- the reaction cyclo[C(CCH3)CHCHCHCH]* → cyclo[C(CCH3)CCHCHCH]* + H* on Si-terminated CoSi2(111): r2SCAN+rVV10//rev-vdW-DF2 (remark: not checked against measurements) energy of reaction with all species adsorbed separately -0.07 eV